[a learned potential, on a structure that the potential relaxed and DFT didn't] Ti2Sb2N in P-3m1: equilibrium volume V_0 from ML force field relaxation only (no DFT relaxation) = 17.73 Å^3/atom, E_f (MLIP energy and geometry, not DFT-relaxed) = -0.875 eV atom⁻¹, MLIP energy above competing phases (MLIP-relaxed structure, no DFT relaxation) = 125 meV/atom
[a learned potential, on a structure that the potential relaxed and DFT didn't] Al4CaBC2 in R-3m: equilibrium volume V_0 from ML force field relaxation only (no DFT relaxation) = 12.83 Å^3/atom, E_f (MLIP energy and geometry, not DFT-relaxed) = -0.140 eV atom⁻¹, MLIP energy above competing phases (MLIP-relaxed structure, no DFT relaxation) = 178 meV/atom
[a learned potential, on a structure that the potential relaxed and DFT didn't] Pd2CuH2 in I4/mmm: equilibrium volume V_0 from ML force field relaxation only (no DFT relaxation) = 9.13 Å^3/atom, E_f (MLIP energy and geometry, not DFT-relaxed) = -0.089 eV atom⁻¹, MLIP energy above competing phases (MLIP-relaxed structure, no DFT relaxation) = 6 meV/atom
[a learned potential, on a structure that the potential relaxed and DFT didn't] Sn5AgSb3P in Cm: equilibrium volume V_0 from ML force field relaxation only (no DFT relaxation) = 25.55 Å^3/atom, E_f (MLIP energy and geometry, not DFT-relaxed) = 0.031 eV atom⁻¹, MLIP energy above competing phases (MLIP-relaxed structure, no DFT relaxation) = 70 meV/atom
[a learned potential, on a structure that the potential relaxed and DFT didn't] Pd2PrSb in Fm-3m: equilibrium volume V_0 from ML force field relaxation only (no DFT relaxation) = 19.94 Å^3/atom, E_f (MLIP energy and geometry, not DFT-relaxed) = -0.898 eV atom⁻¹, MLIP energy above competing phases (MLIP-relaxed structure, no DFT relaxation) = 114 meV/atom
[a learned potential, on a structure that the potential relaxed and DFT didn't] Pt2Ge6Ir2S7 in Pbcn: equilibrium volume V_0 from ML force field relaxation only (no DFT relaxation) = 17.46 Å^3/atom, E_f (MLIP energy and geometry, not DFT-relaxed) = -0.571 eV atom⁻¹, MLIP energy above competing phases (MLIP-relaxed structure, no DFT relaxation) = 22 meV/atom
[a learned potential, on a structure that the potential relaxed and DFT didn't] Be3Li2Si in P6_3/mmc: equilibrium volume V_0 from ML force field relaxation only (no DFT relaxation) = 10.98 Å^3/atom, E_f (MLIP energy and geometry, not DFT-relaxed) = -0.046 eV atom⁻¹, MLIP energy above competing phases (MLIP-relaxed structure, no DFT relaxation) = 101 meV/atom
[a learned potential, on a structure that the potential relaxed and DFT didn't] Sc2RuSi in Fm-3m: equilibrium volume V_0 from ML force field relaxation only (no DFT relaxation) = 16.69 Å^3/atom, E_f (MLIP energy and geometry, not DFT-relaxed) = -0.596 eV atom⁻¹, MLIP energy above competing phases (MLIP-relaxed structure, no DFT relaxation) = 179 meV/atom
[a learned potential, on a structure that the potential relaxed and DFT didn't] PbTlTe2Cl2 in P4mm: equilibrium volume V_0 from ML force field relaxation only (no DFT relaxation) = 29.09 Å^3/atom, E_f (MLIP energy and geometry, not DFT-relaxed) = -0.688 eV atom⁻¹, MLIP energy above competing phases (MLIP-relaxed structure, no DFT relaxation) = 44 meV/atom
[a learned potential, on a structure that the potential relaxed and DFT didn't] Sn16Pd17Hf17H4 in I-4: equilibrium volume V_0 from ML force field relaxation only (no DFT relaxation) = 19.51 Å^3/atom, E_f (MLIP energy and geometry, not DFT-relaxed) = -0.717 eV atom⁻¹, MLIP energy above competing phases (MLIP-relaxed structure, no DFT relaxation) = 58 meV/atom
[a learned potential, on a structure that the potential relaxed and DFT didn't] Be2LiN in P-3m1: equilibrium volume V_0 from ML force field relaxation only (no DFT relaxation) = 9.04 Å^3/atom, E_f (MLIP energy and geometry, not DFT-relaxed) = -0.402 eV atom⁻¹, MLIP energy above competing phases (MLIP-relaxed structure, no DFT relaxation) = 365 meV/atom
[a learned potential, on a structure that the potential relaxed and DFT didn't] SnHgKF6 in C2/m: equilibrium volume V_0 from ML force field relaxation only (no DFT relaxation) = 17.21 Å^3/atom, E_f (MLIP energy and geometry, not DFT-relaxed) = -2.493 eV atom⁻¹, MLIP energy above competing phases (MLIP-relaxed structure, no DFT relaxation) = 26 meV/atom
[a learned potential, on a structure that the potential relaxed and DFT didn't] Hf5O7F6 in P2/m: equilibrium volume V_0 from ML force field relaxation only (no DFT relaxation) = 13.70 Å^3/atom, E_f (MLIP energy and geometry, not DFT-relaxed) = -3.864 eV atom⁻¹, MLIP energy above competing phases (MLIP-relaxed structure, no DFT relaxation) = 101 meV/atom
[a learned potential, on a structure that the potential relaxed and DFT didn't] Nb2GeB2 in Cmmm: equilibrium volume V_0 from ML force field relaxation only (no DFT relaxation) = 11.97 Å^3/atom, E_f (MLIP energy and geometry, not DFT-relaxed) = -0.463 eV atom⁻¹, MLIP energy above competing phases (MLIP-relaxed structure, no DFT relaxation) = 241 meV/atom
[a learned potential, on a structure that the potential relaxed and DFT didn't] InBaLi12 in Fm-3c: equilibrium volume V_0 from ML force field relaxation only (no DFT relaxation) = 23.74 Å^3/atom, E_f (MLIP energy and geometry, not DFT-relaxed) = -0.058 eV atom⁻¹, MLIP energy above competing phases (MLIP-relaxed structure, no DFT relaxation) = 30 meV/atom
[a learned potential, on a structure that the potential relaxed and DFT didn't] BiMgNa in Cmc2_1: equilibrium volume V_0 from ML force field relaxation only (no DFT relaxation) = 27.15 Å^3/atom, E_f (MLIP energy and geometry, not DFT-relaxed) = -0.466 eV atom⁻¹, MLIP energy above competing phases (MLIP-relaxed structure, no DFT relaxation) = 40 meV/atom